Simulation summary

When substitutional Ga on the Sn site in SnGeSiN₄ in P2₁/m (1 in 4) is calculated with r²SCAN, the substitution energy E_sub is -0.3 eV.